Calculated properties

delta-WN(11-20) surface, 7.2 Å thin film by PET-OMat-S (machine-learned potential) => surface energy γ 1.79 J m⁻²
ZnAg3(0001) surface (space group P63/mmc, #194), 4.6 Å thin film by WC (remark: doubtful: it includes the strain energy of another functional's geometry) => surface energy γ 0.92 J m⁻²